Calculated properties

Calculations on ScCoSn in Pnma with r2SCAN, with independent particles yield a thin-film extinction coefficient (k) at λ = 248 nm of 2.28 and a thin-film refractive index (n) at λ = 248 nm of 2.15.